DFT results

- cubic yttrium oxide, Cu-for-Y substitution, on the Y site with 6 O neighbours at a mean 2.28 Å, net spin 2 μB at charge 0 and 1 μB at charge -1, in a metastable form at charge -1: DD-r2SCAN (remark: such values missed their lab check) relaxation energy (charge 0, from the geometry of charge -1) 1.21 eV, Huang Rhys factor (charge 0, from the geometry of charge -1) 31, effective phonon energy (charge 0, along the 0/-1 configuration coordinate) 34 meV, relaxation energy (charge -1, from the geometry of charge 0) 1.32 eV, Huang Rhys factor (charge -1, from the geometry of charge 0) 40, effective phonon energy (charge -1, along the 0/-1 configuration coordinate) 29 meV
- NH₃-promoted aqueous hydrolysis of the B–O bond in the borosilicate glass model cluster BF₂–OSi(OH)₃, 3 further explicit waters, etchant at 1 mol/L, associative path: PBE0-D3(BJ)/SMD//B3LYP-D4 (remark: this method missed its lab check; the change with temperature is unreliable; rough, as its top isn't a saddle) log10 of the Eyring rate per bond in s⁻¹ (80 °C, 1 mol/L of etchant) 1.1
- amorphous In-Ga-Zn-O (In:Ga:Zn = 1:3:6), Ga atom (bonded to 5 O at 1.82 to 2.07 Å), defect-free, quenched sample 6: LAK on r2SCAN geometries (remark: such values missed their lab check; a learned potential made the glass) quadrupole coupling C_Q of ⁷¹Ga -22.6 MHz
- O₃(ads) → O₂(ads) + O(ads) on Ir(111) with 1.9 nm⁻² of preadsorbed hexafluoroacetylacetonate, 1.61 nm² cell, hfac: hexafluoroacetylacetonate: optB88-vdW//rev-vdW-DF2 (remark: not checked against measurements; the layer rearranges into a higher form than its reference, and a lower one may exist; an adsorbed state may be short-lived; it may split as it lands) reaction energy (each species adsorbed separately) -2.04 eV
- In substituted for one N atom in the top plane of the N-terminated ε-TaN(101̄1) surface, In relaxes off the site: RPBE on rescaled rev-vdW-DF2 geometries (remark: the same calculation in rev-vdW-DF2 missed its lab check on pure metals; metastable, as the impurity lies lower away from the site; reference state: metastable, as a structure with a displaced host atom lies over 1 eV lower) segregation energy (from the like site 4.8 Å deep, negative if this site is favored) -8.66 eV
- Zr at the Σ5 symmetric tilt grain boundary on the (210) plane with [001] tilt axis in fcc Rh, one solute atom per 0.81 nm²: RPBE (remark: the same calculation in r2SCAN missed its lab check) segregation energy from a substitutional site in bulk Rh (negative if bound) (most stable site) -0.57 eV
- CdTe (space group F-43m) doped with 9.0×10²⁰ cm⁻³ Na occupying 6.25% of the Cd sublattice, periodic array of neutral dopants, at the undoped r2SCAN+rVV10 lattice, no spin-orbit coupling: r²SCAN (remark: not checked against measurements) shift of the valence band edge on doping (aligned at the host's cores) 0.064 eV, spectral weight kept by the valence band edge 97 %, share of the valence band edge on Na 0.1 %, shift of the conduction band edge on doping (aligned at the host's cores) 0.196 eV, spectral weight kept by the conduction band edge 94 %, share of the conduction band edge on Na 0.4 %
- amorphous In-Ga-Zn-O (In:Ga:Zn = 1:1:2), Zn atom (bonded to 5 O; to 4 O without the defect; 2.45 Å from the defect) at an O vacancy with one H 4.8 Å away (charge -1; as H on metal; the missing O was bonded to 1 In and 2 Zn; the metals nearest to the vacant site are In at 1.4 Å, Zn at 2.0 Å, Zn at 2.5 Å, Zn at 3.1 Å and Zn at 3.3 Å): r²SCAN (remark: not checked against measurements; a learned potential made the glass; metals trap two of the electrons, and in HSE06 such forms are almost never as stable as charge +1; without the cell's charged background, about 0.2 eV higher per unit of positive charge; with the core hole its sign may differ) initial-state Zn 1s binding-energy shift (relative to its element's mean in the defect-free film) -0.15 eV, initial-state Zn 1s binding-energy shift (relative to the same atom without the defect) -0.38 eV